trigonal As3 Ga2 In4 P3 [P3m1] by PET-OMAD-S (machine-learned potential) (remark: without LO-TO splitting) -> highest zone-center phonon frequency 350 cm⁻¹
Ge2 Se1 Te1, isolated sheet, -1.5% biaxial strain in its plane by GGA-PBEsol (remark: without LO-TO splitting) -> highest zone-center phonon frequency 224 cm⁻¹
trigonal intermetallic Ti2WMoCo8 [P3m1] by GGA-PBEsol (remark: without LO-TO splitting) -> highest zone-center phonon frequency 395 cm⁻¹
orthorhombic intermetallic Ni5Cu7 [Cmmm] by r2SCAN meta-GGA (remark: doubtful; without LO-TO splitting) -> highest zone-center phonon frequency 281 cm⁻¹
rhombohedral intermetallic NiCu2Sn4 [R-3m] by PET-OMat-S (machine-learned potential) (remark: without LO-TO splitting) -> highest zone-center phonon frequency 227 cm⁻¹
TiGaCl6 [R-3] by DFT-LDA (remark: without LO-TO splitting) -> highest zone-center phonon frequency 301 cm⁻¹
Cu3AsSe3 [R3c] by SevenNet-l3i5 (machine-learned potential) (remark: without LO-TO splitting) -> highest zone-center phonon frequency 217 cm⁻¹
C16H20Te2 [P-1] by HSE06+D3(BJ) (remark: without LO-TO splitting) -> highest zone-center phonon frequency 3237 cm⁻¹
tetragonal Co1 Fe1 Ga2 Ir2 Mn2 [P-4m2] by GGA-PBEsol (remark: without LO-TO splitting) -> highest zone-center phonon frequency 278 cm⁻¹
RhSbS [Pmn21] by GGA-PBEsol (remark: without LO-TO splitting) -> highest zone-center phonon frequency 341 cm⁻¹
trigonal Al2 As3 Ga2 Sb1 [P3m1] by HSE06 hybrid DFT (remark: without LO-TO splitting) -> highest zone-center phonon frequency 367 cm⁻¹
LiAu4 [Immm] by GGA-PBEsol (remark: without LO-TO splitting) -> highest zone-center phonon frequency 324 cm⁻¹
tetragonal As1 Sb1 Sc2 [P4/mmm] by GGA-PBEsol (remark: without LO-TO splitting) -> highest zone-center phonon frequency 272 cm⁻¹
orthorhombic intermetallic La3LuCo4Sn2 [Amm2] by PET-OMat-S (machine-learned potential) (remark: without LO-TO splitting) -> highest zone-center phonon frequency 247 cm⁻¹
trigonal intermetallic NiCoAl4 [P3m1] by PET-OMat-S (machine-learned potential) (remark: without LO-TO splitting) -> highest zone-center phonon frequency 360 cm⁻¹
tetragonal TaO2 (tantalum oxide) [I41/a], +4.5% shear strain between [110] and [001] by r2SCAN meta-GGA (remark: without LO-TO splitting) -> highest zone-center phonon frequency 794 cm⁻¹
trigonal Pb3Nb2SnO9 (lead niobium tin oxide) [P-3m1] by GGA-PBEsol (remark: without LO-TO splitting) -> highest zone-center phonon frequency 726 cm⁻¹
tetragonal intermetallic V2ReAl [P42/mmc] by PET-OMat-S (machine-learned potential) (remark: without LO-TO splitting) -> highest zone-center phonon frequency 384 cm⁻¹
tetragonal IrCoSi (iridium cobalt silicide) [P4/nmm] by r2SCAN meta-GGA (remark: without LO-TO splitting) -> highest zone-center phonon frequency 463 cm⁻¹
CaBF5 [Pmn21] by SevenNet-0 (machine-learned potential) (remark: without LO-TO splitting) -> highest zone-center phonon frequency 1135 cm⁻¹
V6WPd [I4/mmm] by SevenNet-0 (machine-learned potential) (remark: without LO-TO splitting) -> highest zone-center phonon frequency 211 cm⁻¹
triclinic C20H14F4O4 [P-1], at 1 GPa by rVV10 (remark: without LO-TO splitting) -> highest zone-center phonon frequency 3180 cm⁻¹
cubic Sr2UPbO6 (strontium uranium lead oxide) [Fm-3m] by SevenNet-l3i5 (machine-learned potential) (remark: without LO-TO splitting) -> highest zone-center phonon frequency 707 cm⁻¹
tetragonal Al2 Au1 Co2 Fe1 Ti2 [P-4m2] by SevenNet-l3i5 (machine-learned potential) (remark: not the ground state; doubtful: it relaxed to a cell whose proportions differ from the given one's by over 8%; without LO-TO splitting) -> highest zone-center phonon frequency 332 cm⁻¹